Calculated properties

## bare monoclinic HfO2(-111), reaction Sn(NMe2)4 → Sn(NMe2)3* + NMe2* (dissociative adsorption), 1.31 nm² cell
rev-vdW-DF2//r²SCAN+rVV10 results
remark: r2SCAN+rVV10 missed its lab check on barriers; a higher saddle may lie on the way; a lower path may exist; crowded by its periodic images; the saddle covers only a later part of the step; the saddle covers only part of the step
backward reaction barrier: 0.06 eV